Computed values

DD-r2SCANH gives the neutral Te vacancy (site 2 of 3) in CdZn₃STe₃ (Pm, #6) (32-atom cell) a calculated widest gap in the density of states around E_F of 2.269 eV and a calculated gap between the highest occupied and lowest unoccupied levels of 2.269 eV. DD-RSH-CAM gives Ti substituting for La in K3LaF6 (C2/m) (1 in 4) (remark: doubtful) a calculated widest gap in the density of states around E_F of 8.617 eV. hybrid DFT (HSE06) predicts that In₄GaAl₂N₇ (Cm, #8) has a calculated widest gap in the density of states around E_F of 1.682 eV and a calculated gap between the highest occupied and lowest unoccupied levels of 1.682 eV. r2SCAN0 gives CaWO₄ (I4₁/amd, #141) a calculated widest gap in the density of states around E_F of 7.190 eV and a calculated gap between the highest occupied and lowest unoccupied levels of 7.190 eV. r2SCAN-L gives an Y substitutional on Sc in ScSH (P6̄m2, #187) (1 in 8) a calculated widest gap in the density of states around E_F of 1.314 eV and a calculated gap between the highest occupied and lowest unoccupied levels of 1.314 eV. DFT (r2SCAN) gives a Ta substitutional on vanadium in CaV₂O₅ (Pmmn, #59) (1 in 8) (remark: doubtful: the moment doesn't fit the electron count, so bands are partly filled on this k-mesh) a calculated widest gap in the density of states around E_F of 2.135 eV and a calculated gap between the highest occupied and lowest unoccupied levels of 0.000 eV. r2SCAN+D3(BJ) gives an Ir substitutional on Sc (site 1 of 2) in Y₃ScO₆ (R3̄, #148) (1 in 4) a calculated widest gap in the density of states around E_F of 3.031 eV and a calculated gap between the highest occupied and lowest unoccupied levels of 3.031 eV. DFT (LDA) predicts that the neutral Te vacancy in In₂STe₂ (Fdd2, #43) (30-atom cell) has a calculated widest gap in the density of states around E_F of 0.756 eV and a calculated gap between the highest occupied and lowest unoccupied levels of 0.756 eV. Experiment gives undoped Mg2SiO4 (forsterite, Pnma) a band gap of 8.8 eV (298 K, approximate value). DFT-PBEsol predicts that an In substitutional on Mg in ringwoodite (Mg₂SiO₄) (1 in 16) has a calculated widest gap in the density of states around E_F of 3.628 eV and a calculated gap between the highest occupied and lowest unoccupied levels of 0.000 eV. PBEsol+U predicts that Cs₂V₅O₁₃ (I4mm, #107) (remark: doubtful) has a calculated widest gap in the density of states around E_F of 1.288 eV. M06-SX gives Al5Sb3Te3 (Pm) a calculated widest gap in the density of states around E_F of 1.677 eV and a calculated gap between the highest occupied and lowest unoccupied levels of 1.677 eV. GFN1-xTB (tight binding) predicts that GaB₄P₅ (Imm2, #44) has a calculated widest gap in the density of states around E_F of 1.052 eV and a calculated gap between the highest occupied and lowest unoccupied levels of 1.052 eV.